Relaxed structures from a DFT study of Mo(N(CH3)2)4 adsorbed on Si-terminated tetragonal MoSi2(112) precovered with 19.4 Mo per nm²

They can include metastable forms and reference structures, such as a clean host or a free molecule. Learned potentials proposed many of the starting structures, and made any amorphous part.

A slab (C8H24Mo65N4Si80), relaxed in rev-vdW-DF2 with the first 64 atoms held:
181
Lattice="12.8556 0 0 -0.0108 12.8556 0 0 0 30" pbc="T T F"
Si 0.033 0.033 6
Si 6.461 0.033 6
Si 3.244 3.247 6
Si 9.672 3.247 6
Si 0.028 6.461 6
Si 6.456 6.461 6
Si 3.239 9.675 6
Si 9.667 9.675 6
Si 4.03 0.817 6.673
Si 10.458 0.817 6.673
Si 0.814 4.031 6.673
Si 7.242 4.031 6.673
Si 4.025 7.245 6.673
Si 10.453 7.245 6.673
Si 0.808 10.459 6.673
Si 7.236 10.459 6.673
Mo 1.63 1.631 7.321
Mo 8.058 1.631 7.321
Mo 4.841 4.845 7.321
Mo 11.269 4.845 7.321
Mo 1.624 8.059 7.321
Mo 8.052 8.059 7.321
Mo 4.836 11.273 7.321
Mo 11.263 11.273 7.321
Si 5.657 2.445 7.968
Si 12.085 2.445 7.968
Si 2.44 5.659 7.968
Si 8.868 5.659 7.968
Si 5.652 8.873 7.968
Si 12.079 8.873 7.968
Si 2.435 12.087 7.968
Si 8.863 12.087 7.968
Si 0.015 0.015 8.641
Si 6.443 0.015 8.641
Si 3.226 3.229 8.641
Si 9.654 3.229 8.641
Si 0.01 6.443 8.641
Si 6.438 6.443 8.641
Si 3.221 9.657 8.641
Si 9.649 9.657 8.641
Mo 4.042 0.829 9.289
Mo 10.47 0.829 9.289
Mo 0.826 4.043 9.289
Mo 7.253 4.043 9.289
Mo 4.037 7.257 9.289
Mo 10.465 7.257 9.289
Mo 0.82 10.471 9.289
Mo 7.248 10.471 9.289
Si 1.642 1.643 9.937
Si 8.069 1.643 9.937
Si 4.853 4.857 9.937
Si 11.281 4.857 9.937
Si 1.636 8.071 9.937
Si 8.064 8.071 9.937
Si 4.847 11.285 9.937
Si 11.275 11.285 9.937
Si 5.639 2.427 10.609
Si 12.066 2.427 10.609
Si 2.422 5.641 10.609
Si 8.85 5.641 10.609
Si 5.633 8.855 10.609
Si 12.061 8.855 10.609
Si 2.417 12.069 10.609
Si 8.845 12.069 10.609
Mo 0.024 0.024 11.267
Mo 6.453 0.023 11.266
Mo 3.239 3.239 11.273
Mo 9.66 3.236 11.261
Mo 0.018 6.448 11.257
Mo 6.442 6.453 11.275
Mo 3.227 9.665 11.267
Mo 9.659 9.667 11.26
Si 4.057 0.831 11.939
Si 10.466 0.844 11.929
Si 0.84 4.04 11.933
Si 7.252 4.059 11.945
Si 4.035 7.269 11.944
Si 10.48 7.252 11.937
Si 0.819 10.483 11.936
Si 7.266 10.472 11.932
Si 11.269 4.817 12.532
Si 8.061 8.036 12.542
Si 1.599 8.053 12.542
Si 4.837 11.251 12.549
Si 11.24 11.274 12.547
Si 1.631 1.61 12.55
Si 8.035 1.64 12.558
Si 4.818 4.849 12.572
Mo 5.63 2.434 13.239
Mo 12.078 2.409 13.22
Mo 2.413 5.647 13.236
Mo 8.864 5.63 13.22
Mo 5.657 8.86 13.223
Mo 12.055 8.865 13.208
Mo 2.426 12.061 13.233
Mo 8.834 12.096 13.227
Si 12.835 0.036 13.918
Si 3.263 3.198 13.937
Si 9.608 3.262 13.921
Si 0.027 6.403 13.901
Si 6.394 6.467 13.93
Si 9.685 9.63 13.917
Si 3.18 9.674 13.918
Si 6.45 12.842 13.928
Si 4.093 0.746 14.687
Si 10.381 0.871 14.655
Si 0.907 3.956 14.683
Si 7.168 4.129 14.731
Si 10.512 7.165 14.658
Si 3.941 7.28 14.664
Si 7.292 10.411 14.67
Si 0.691 10.516 14.686
Mo 1.677 1.466 15.115
Mo 7.884 1.691 15.143
Mo 11.362 4.655 15.077
Mo 4.686 4.883 15.141
Mo 8.12 7.923 15.082
Mo 1.425 8.115 15.099
Mo 4.881 11.115 15.109
Mo 11.089 11.339 15.115
Mo 12.213 2.209 16.092
Mo 5.475 2.6 16.139
Mo 9.163 5.388 16.116
Mo 2.198 5.857 16.14
Mo 5.819 8.609 16.069
Mo 11.755 9.016 16.108
Mo 2.578 11.826 16.1
Mo 8.601 12.243 16.113
Mo 5.849 0.154 16.645
Mo 9.763 2.573 16.599
Mo 2.669 3.426 16.623
Mo 12.212 6.67 16.639
Mo 3.411 9.017 16.606
Mo 8.995 9.802 16.628
Mo 0.222 12.291 16.643
Mo 6.771 6.024 16.742
Mo 0.148 4.353 17.222
Mo 1.086 9.751 17.235
Mo 10.755 0.141 17.252
Mo 3.353 1.106 17.255
Mo 6.579 10.65 17.336
Mo 4.348 6.577 17.368
Mo 9.677 7.426 17.432
Mo 7.451 3.631 17.481
H 5.404 9.292 18.721
H 4.786 3.765 18.892
H 3.121 4.432 18.964
H 9.634 3.577 19.139
Mo 7.078 6.314 19.115
N 4.685 5.854 19.328
H 7.008 10.02 19.345
C 4.141 4.483 19.415
H 10.363 5.309 19.476
N 9.221 7.104 19.467
N 7.594 4.1 19.604
C 6.102 9.358 19.606
H 8.705 9.156 19.799
C 8.889 3.44 19.936
N 6.526 8.049 20.003
H 10.419 8.763 20.049
H 8.722 2.355 20.058
C 10.214 6.199 20.087
H 2.82 6.51 20.125
H 11.191 6.707 20.176
H 4.109 7.739 20.154
C 9.387 8.394 20.185
C 3.902 6.67 20.281
H 5.574 9.899 20.411
H 4.013 4.162 20.467
H 6.352 2.715 20.684
C 6.733 3.749 20.759
H 9.307 3.826 20.884
H 5.889 4.433 20.853
H 9.887 5.908 21.106
H 4.135 6.38 21.325
H 9.229 8.258 21.271
C 6.606 7.933 21.457
H 7.322 3.824 21.691
H 7.021 6.95 21.745
H 5.609 8.025 21.926
H 7.253 8.71 21.901

A slab (C8H24Mo65N4Si80), relaxed in rev-vdW-DF2 with the first 64 atoms held:
181
Lattice="12.8556 0 0 -0.0108 12.8556 0 0 0 30" pbc="T T F"
Si 0.033 0.033 6
Si 6.461 0.033 6
Si 3.244 3.247 6
Si 9.672 3.247 6
Si 0.028 6.461 6
Si 6.456 6.461 6
Si 3.239 9.675 6
Si 9.667 9.675 6
Si 4.03 0.817 6.673
Si 10.458 0.817 6.673
Si 0.814 4.031 6.673
Si 7.242 4.031 6.673
Si 4.025 7.245 6.673
Si 10.453 7.245 6.673
Si 0.808 10.459 6.673
Si 7.236 10.459 6.673
Mo 1.63 1.631 7.321
Mo 8.058 1.631 7.321
Mo 4.841 4.845 7.321
Mo 11.269 4.845 7.321
Mo 1.624 8.059 7.321
Mo 8.052 8.059 7.321
Mo 4.836 11.273 7.321
Mo 11.263 11.273 7.321
Si 5.657 2.445 7.968
Si 12.085 2.445 7.968
Si 2.44 5.659 7.968
Si 8.868 5.659 7.968
Si 5.652 8.873 7.968
Si 12.079 8.873 7.968
Si 2.435 12.087 7.968
Si 8.863 12.087 7.968
Si 0.015 0.015 8.641
Si 6.443 0.015 8.641
Si 3.226 3.229 8.641
Si 9.654 3.229 8.641
Si 0.01 6.443 8.641
Si 6.438 6.443 8.641
Si 3.221 9.657 8.641
Si 9.649 9.657 8.641
Mo 4.042 0.829 9.289
Mo 10.47 0.829 9.289
Mo 0.826 4.043 9.289
Mo 7.253 4.043 9.289
Mo 4.037 7.257 9.289
Mo 10.465 7.257 9.289
Mo 0.82 10.471 9.289
Mo 7.248 10.471 9.289
Si 1.642 1.643 9.937
Si 8.069 1.643 9.937
Si 4.853 4.857 9.937
Si 11.281 4.857 9.937
Si 1.636 8.071 9.937
Si 8.064 8.071 9.937
Si 4.847 11.285 9.937
Si 11.275 11.285 9.937
Si 5.639 2.427 10.609
Si 12.066 2.427 10.609
Si 2.422 5.641 10.609
Si 8.85 5.641 10.609
Si 5.633 8.855 10.609
Si 12.061 8.855 10.609
Si 2.417 12.069 10.609
Si 8.845 12.069 10.609
Mo 0.021 0.021 11.263
Mo 6.455 0.028 11.276
Mo 3.237 3.231 11.254
Mo 9.657 3.237 11.282
Mo 0.02 6.452 11.254
Mo 6.445 6.453 11.269
Mo 3.23 9.668 11.265
Mo 9.658 9.665 11.268
Si 4.055 0.826 11.933
Si 10.466 0.844 11.943
Si 0.843 4.037 11.933
Si 7.254 4.056 11.945
Si 4.034 7.272 11.932
Si 10.483 7.255 11.936
Si 0.816 10.484 11.931
Si 7.264 10.473 11.938
Si 1.627 1.603 12.534
Si 4.816 4.843 12.538
Si 11.277 4.822 12.534
Si 1.601 8.062 12.545
Si 4.834 11.256 12.546
Si 8.034 1.636 12.588
Si 8.058 8.037 12.557
Si 11.237 11.279 12.552
Mo 5.629 2.444 13.242
Mo 12.078 2.411 13.228
Mo 2.418 5.649 13.198
Mo 8.877 5.64 13.229
Mo 5.646 8.852 13.233
Mo 12.052 8.876 13.218
Mo 2.427 12.056 13.224
Mo 8.832 12.078 13.24
Si 6.478 0.001 13.937
Si 12.822 0.049 13.919
Si 3.237 3.178 13.892
Si 0.051 6.417 13.896
Si 6.393 6.468 13.908
Si 9.675 9.62 13.939
Si 3.181 9.681 13.918
Si 9.608 3.244 13.964
Si 4.105 0.755 14.683
Si 10.381 0.924 14.731
Si 0.898 3.958 14.651
Si 7.171 4.042 14.658
Si 10.502 7.194 14.659
Si 3.911 7.311 14.689
Si 7.286 10.387 14.671
Si 0.706 10.511 14.664
Mo 1.707 1.458 15.084
Mo 11.353 4.692 15.056
Mo 4.628 4.89 15.089
Mo 8.096 7.897 15.13
Mo 1.449 8.135 15.108
Mo 4.878 11.12 15.108
Mo 11.099 11.324 15.123
Mo 7.905 1.663 15.194
Mo 12.347 2.25 16.116
Mo 9.087 5.41 16.092
Mo 2.131 5.816 16.088
Mo 5.786 8.633 16.099
Mo 11.748 9.01 16.109
Mo 2.576 11.847 16.099
Mo 8.663 12.188 16.091
Mo 5.424 2.652 16.167
Mo 6.554 5.813 16.543
Mo 5.863 0.222 16.613
Mo 2.599 3.463 16.643
Mo 12.21 6.589 16.592
Mo 9.017 9.753 16.624
Mo 0.179 12.285 16.594
Mo 3.422 9.091 16.656
Mo 9.973 2.9 16.834
Mo 3.326 1.16 17.239
Mo 1.079 9.787 17.222
Mo 6.583 10.772 17.244
Mo 10.782 0.375 17.282
Mo 4.231 6.581 17.258
Mo 7.481 3.562 17.413
Mo 0.034 4.321 17.416
Mo 9.838 7.247 17.506
H 8.023 7.752 18.45
H 7.233 6.187 18.808
H 7.869 1.371 18.854
Mo 9.991 4.028 19.008
H 9.749 0.602 19.129
H 11.597 0.883 19.201
C 8.015 6.883 19.192
N 12.269 4.493 19.414
N 9.323 6.231 19.385
N 7.816 3.418 19.485
H 12.209 6.629 19.473
C 10.605 1.027 19.748
C 7.537 1.981 19.712
H 12.849 2.458 19.746
H 0.976 5.927 19.706
H 6.452 1.824 19.837
C 12.759 5.794 19.934
N 10.387 2.393 20.104
C 0.19 3.458 20.146
H 1.273 3.656 20.052
H 7.645 7.366 20.113
H 6.031 3.972 20.503
H 7.305 5.211 20.533
H 10.67 0.358 20.625
H 8.044 1.605 20.617
C 7.122 4.138 20.567
C 9.818 6.574 20.737
H 10.128 7.632 20.815
H 12.651 5.84 21.037
H 10.675 5.951 21.006
H 12.801 3.481 21.223
C 10.341 2.609 21.548
H 7.464 3.761 21.55
H 9.027 6.396 21.488
H 10.311 3.686 21.777
H 9.445 2.149 22.009
H 11.225 2.182 22.054

A slab (C8H24Mo65N4Si80), relaxed in rev-vdW-DF2 with the first 64 atoms held:
181
Lattice="12.8556 0 0 -0.0108 12.8556 0 0 0 30" pbc="T T F"
Si 0.033 0.033 6
Si 6.461 0.033 6
Si 3.244 3.247 6
Si 9.672 3.247 6
Si 0.028 6.461 6
Si 6.456 6.461 6
Si 3.239 9.675 6
Si 9.667 9.675 6
Si 4.03 0.817 6.673
Si 10.458 0.817 6.673
Si 0.814 4.031 6.673
Si 7.242 4.031 6.673
Si 4.025 7.245 6.673
Si 10.453 7.245 6.673
Si 0.808 10.459 6.673
Si 7.236 10.459 6.673
Mo 1.63 1.631 7.321
Mo 8.058 1.631 7.321
Mo 4.841 4.845 7.321
Mo 11.269 4.845 7.321
Mo 1.624 8.059 7.321
Mo 8.052 8.059 7.321
Mo 4.836 11.273 7.321
Mo 11.263 11.273 7.321
Si 5.657 2.445 7.968
Si 12.085 2.445 7.968
Si 2.44 5.659 7.968
Si 8.868 5.659 7.968
Si 5.652 8.873 7.968
Si 12.079 8.873 7.968
Si 2.435 12.087 7.968
Si 8.863 12.087 7.968
Si 0.015 0.015 8.641
Si 6.443 0.015 8.641
Si 3.226 3.229 8.641
Si 9.654 3.229 8.641
Si 0.01 6.443 8.641
Si 6.438 6.443 8.641
Si 3.221 9.657 8.641
Si 9.649 9.657 8.641
Mo 4.042 0.829 9.289
Mo 10.47 0.829 9.289
Mo 0.826 4.043 9.289
Mo 7.253 4.043 9.289
Mo 4.037 7.257 9.289
Mo 10.465 7.257 9.289
Mo 0.82 10.471 9.289
Mo 7.248 10.471 9.289
Si 1.642 1.643 9.937
Si 8.069 1.643 9.937
Si 4.853 4.857 9.937
Si 11.281 4.857 9.937
Si 1.636 8.071 9.937
Si 8.064 8.071 9.937
Si 4.847 11.285 9.937
Si 11.275 11.285 9.937
Si 5.639 2.427 10.609
Si 12.066 2.427 10.609
Si 2.422 5.641 10.609
Si 8.85 5.641 10.609
Si 5.633 8.855 10.609
Si 12.061 8.855 10.609
Si 2.417 12.069 10.609
Si 8.845 12.069 10.609
Mo 0.019 0.025 11.28
Mo 6.451 0.021 11.257
Mo 3.237 3.237 11.259
Mo 9.66 3.236 11.267
Mo 0.019 6.451 11.264
Mo 6.447 6.452 11.264
Mo 3.229 9.665 11.261
Mo 9.662 9.668 11.273
Si 4.057 0.825 11.938
Si 10.469 0.841 11.948
Si 0.843 4.04 11.933
Si 7.252 4.055 11.935
Si 4.035 7.271 11.929
Si 10.479 7.259 11.94
Si 0.818 10.489 11.943
Si 7.263 10.469 11.935
Si 1.635 1.609 12.55
Si 8.032 1.625 12.544
Si 4.819 4.845 12.544
Si 11.27 4.819 12.543
Si 8.053 8.04 12.546
Si 1.603 8.065 12.545
Si 4.836 11.247 12.536
Si 11.239 11.279 12.582
Mo 5.633 2.436 13.21
Mo 12.091 2.427 13.228
Mo 8.857 5.632 13.227
Mo 2.414 5.658 13.221
Mo 5.648 8.841 13.221
Mo 12.053 8.864 13.236
Mo 2.425 12.059 13.233
Mo 8.834 12.079 13.235
Si 3.263 3.199 13.915
Si 9.608 3.244 13.912
Si 0.034 6.406 13.919
Si 6.405 6.466 13.913
Si 9.685 9.634 13.933
Si 3.178 9.695 13.913
Si 6.45 12.827 13.901
Si 12.823 0.035 13.959
Si 3.958 7.304 14.648
Si 4.105 0.751 14.665
Si 10.375 0.844 14.671
Si 0.868 3.976 14.662
Si 7.134 4.09 14.686
Si 10.518 7.16 14.678
Si 7.324 10.398 14.69
Si 0.726 10.571 14.729
Mo 1.699 1.486 15.099
Mo 7.851 1.682 15.105
Mo 11.312 4.686 15.098
Mo 4.675 4.913 15.108
Mo 8.107 7.896 15.107
Mo 1.469 8.108 15.106
Mo 4.918 11.102 15.085
Mo 11.102 11.312 15.169
Mo 12.273 2.172 16.095
Mo 5.343 2.598 16.117
Mo 9.02 5.401 16.1
Mo 2.211 5.83 16.096
Mo 5.814 8.64 16.101
Mo 11.876 8.998 16.101
Mo 2.709 11.875 16.123
Mo 8.624 12.296 16.169
Mo 9.844 2.6 16.594
Mo 2.593 3.374 16.621
Mo 6.658 5.869 16.639
Mo 12.304 6.584 16.621
Mo 3.4 9.049 16.585
Mo 9.079 9.87 16.626
Mo 5.783 0.251 16.655
Mo 0.313 12.466 16.848
Mo 7.526 3.346 17.24
Mo 9.788 7.582 17.236
Mo 6.541 10.798 17.243
Mo 0.178 4.285 17.301
Mo 4.355 6.586 17.255
Mo 1.139 9.942 17.286
Mo 10.727 0.251 17.429
Mo 3.225 1.044 17.466
H 11.748 3.277 18.642
H 0.164 9.65 19.122
H 11.088 10.637 19.099
Mo 0.388 0.283 19.204
H 1.992 10.106 19.199
H 0.457 4.113 19.353
N 2.626 0.777 19.48
C 12.422 3.403 19.546
H 3.303 11.612 19.463
N 10.986 12.731 19.478
H 9.509 11.21 19.689
C 0.996 10.126 19.754
C 10.602 11.338 19.79
H 2.417 2.86 19.875
N 0.011 2.125 20.001
H 10.374 1.815 20.104
H 4.071 2.225 20.088
C 3.417 12.525 20.057
H 4.49 12.786 20.064
H 9.125 0.551 20.23
C 2.999 2 20.23
N 0.646 11.427 20.226
H 11.821 3.949 20.297
C 10.202 0.762 20.352
H 1.147 9.392 20.565
H 10.878 11.074 20.827
H 3.108 12.331 21.102
H 2.833 1.86 21.315
H 10.461 0.593 21.416
C 0.17 2.155 21.453
C 0.427 11.469 21.671
H 0.677 1.252 21.818
H 0.785 3.019 21.769
H 12.568 12.259 21.938
H 12.048 2.237 21.967
H 0.007 10.515 22.035
H 1.366 11.652 22.23

A slab (C8H24Mo65N4Si80), relaxed in rev-vdW-DF2 with the first 64 atoms held:
181
Lattice="12.8556 0 0 -0.0108 12.8556 0 0 0 30" pbc="T T F"
Si 0.033 0.033 6
Si 6.461 0.033 6
Si 3.244 3.247 6
Si 9.672 3.247 6
Si 0.028 6.461 6
Si 6.456 6.461 6
Si 3.239 9.675 6
Si 9.667 9.675 6
Si 4.03 0.817 6.673
Si 10.458 0.817 6.673
Si 0.814 4.031 6.673
Si 7.242 4.031 6.673
Si 4.025 7.245 6.673
Si 10.453 7.245 6.673
Si 0.808 10.459 6.673
Si 7.236 10.459 6.673
Mo 1.63 1.631 7.321
Mo 8.058 1.631 7.321
Mo 4.841 4.845 7.321
Mo 11.269 4.845 7.321
Mo 1.624 8.059 7.321
Mo 8.052 8.059 7.321
Mo 4.836 11.273 7.321
Mo 11.263 11.273 7.321
Si 5.657 2.445 7.968
Si 12.085 2.445 7.968
Si 2.44 5.659 7.968
Si 8.868 5.659 7.968
Si 5.652 8.873 7.968
Si 12.079 8.873 7.968
Si 2.435 12.087 7.968
Si 8.863 12.087 7.968
Si 0.015 0.015 8.641
Si 6.443 0.015 8.641
Si 3.226 3.229 8.641
Si 9.654 3.229 8.641
Si 0.01 6.443 8.641
Si 6.438 6.443 8.641
Si 3.221 9.657 8.641
Si 9.649 9.657 8.641
Mo 4.042 0.829 9.289
Mo 10.47 0.829 9.289
Mo 0.826 4.043 9.289
Mo 7.253 4.043 9.289
Mo 4.037 7.257 9.289
Mo 10.465 7.257 9.289
Mo 0.82 10.471 9.289
Mo 7.248 10.471 9.289
Si 1.642 1.643 9.937
Si 8.069 1.643 9.937
Si 4.853 4.857 9.937
Si 11.281 4.857 9.937
Si 1.636 8.071 9.937
Si 8.064 8.071 9.937
Si 4.847 11.285 9.937
Si 11.275 11.285 9.937
Si 5.639 2.427 10.609
Si 12.066 2.427 10.609
Si 2.422 5.641 10.609
Si 8.85 5.641 10.609
Si 5.633 8.855 10.609
Si 12.061 8.855 10.609
Si 2.417 12.069 10.609
Si 8.845 12.069 10.609
Mo 0.028 0.028 11.269
Mo 6.451 0.025 11.265
Mo 3.241 3.235 11.272
Mo 9.662 3.241 11.262
Mo 0.015 6.451 11.266
Mo 6.444 6.451 11.268
Mo 3.226 9.665 11.262
Mo 9.658 9.664 11.263
Si 4.051 0.832 11.933
Si 10.477 0.846 11.941
Si 7.248 4.06 11.933
Si 4.031 7.268 11.943
Si 10.479 7.254 11.931
Si 0.819 10.483 11.931
Si 7.262 10.469 11.934
Si 0.845 4.042 11.952
Si 8.033 1.633 12.538
Si 8.047 8.035 12.542
Si 1.596 8.057 12.547
Si 4.834 11.25 12.536
Si 11.247 11.276 12.539
Si 1.637 1.612 12.572
Si 11.276 4.821 12.55
Si 4.812 4.851 12.57
Mo 12.077 2.422 13.236
Mo 5.632 2.451 13.234
Mo 2.413 5.645 13.231
Mo 8.861 5.63 13.235
Mo 5.638 8.847 13.208
Mo 12.05 8.87 13.217
Mo 2.432 12.06 13.22
Mo 8.841 12.073 13.221
Si 12.853 0.066 13.93
Si 9.624 3.246 13.903
Si 0.053 6.391 13.928
Si 6.386 6.481 13.935
Si 9.674 9.629 13.908
Si 3.187 9.671 13.91
Si 6.468 12.829 13.908
Si 3.229 3.205 13.955
Si 10.497 7.184 14.639
Si 4.077 0.707 14.652
Si 10.4 0.899 14.683
Si 7.169 4.099 14.677
Si 3.924 7.308 14.687
Si 7.309 10.361 14.678
Si 0.717 10.532 14.662
Si 0.939 3.975 14.78
Mo 1.7 1.479 15.149
Mo 7.915 1.684 15.087
Mo 11.298 4.686 15.112
Mo 8.115 7.899 15.103
Mo 1.445 8.131 15.104
Mo 4.914 11.081 15.089
Mo 11.094 11.345 15.094
Mo 4.659 4.906 15.164
Mo 5.38 2.586 16.041
Mo 12.284 2.251 16.146
Mo 9.013 5.439 16.112
Mo 5.811 8.578 16.097
Mo 11.821 9.067 16.094
Mo 2.62 11.777 16.084
Mo 8.604 12.257 16.096
Mo 2.187 5.898 16.212
Mo 5.862 0.2 16.594
Mo 9.877 2.658 16.625
Mo 6.557 5.87 16.631
Mo 12.21 6.66 16.572
Mo 9.07 9.9 16.638
Mo 0.235 12.293 16.615
Mo 3.468 9.029 16.667
Mo 2.705 3.481 16.922
Mo 10.821 0.142 17.232
Mo 7.559 3.36 17.203
Mo 1.112 9.763 17.242
Mo 3.422 0.997 17.265
Mo 9.752 7.599 17.254
Mo 6.555 10.747 17.25
Mo 0.156 4.437 17.411
Mo 4.228 6.6 17.483
H 5.29 3.834 18.78
H 1.828 1.502 18.993
N 3.368 2.984 19.002
Mo 2.232 4.807 19.253
H 3.508 0.85 19.402
H 5.299 2.154 19.391
C 2.785 1.726 19.511
C 4.776 3.125 19.452
N 0.007 4.497 19.485
N 3.776 6.318 19.518
H 0.055 2.373 19.645
H 10.967 5.441 19.625
H 1.714 6.907 19.604
H 2.827 8.24 19.568
H 12.344 6.562 19.713
C 11.99 5.568 20.023
C 2.723 7.225 20
H 11.353 3.113 20.057
C 12.449 3.235 20.137
H 5.706 5.655 20.086
H 4.857 3.51 20.479
C 4.902 6.292 20.472
H 2.566 1.716 20.589
H 5.31 7.309 20.598
H 11.928 5.519 21.124
H 2.7 7.271 21.098
H 12.731 3.239 21.206
N 2.277 4.465 21.316
H 4.564 5.912 21.454
H 3.65 2.86 21.667
H 0.935 6.082 21.669
C 2.975 3.538 22.189
C 1.477 5.298 22.202
H 2.256 2.918 22.769
H 0.737 4.697 22.774
H 3.584 4.082 22.944
H 2.117 5.795 22.963
